Task: estimate the HSE06 result for a substitutional beryllium dopant (Be(C)) in diamond (C) (charge +1, spin 3/2, about Td symmetry, nucleus: Be with 4 C at 1.69 to 1.70 Å, part of the defect and with the most spin).
Answer: isotropic ⁹Be HFCC a_iso 3.04 MHz, axial hyperfine constant (A∥ − a_iso)/2 of the ⁹Be nucleus 0.00 MHz, ⁹Be nuclear quadrupolar coupling constant CQ 0.00 MHz, local spin population from Voronoi analysis 0.329 electrons, Ns↑ − Ns↓ in the atom's PAW sphere -0.001 electrons and Np↑ − Np↓ in the atom's PAW sphere 0.291 electrons